r2SCAN on HSE06 geometries gives the Si–C complex (Si(Al)–C(O)) in α-alumina in R-3c (charge +1, spin 1, about C1 symmetry, nucleus: Al with 5 O at 1.84 to 1.98 Å and 1 C at 2.00 Å, 2.0 Å from the atom with the most spin) a quadrupole coupling eQVzz/h of ²⁷Al of -5.09 MHz and a net spin on the atom (in its Voronoi cell) of 0.042 electrons.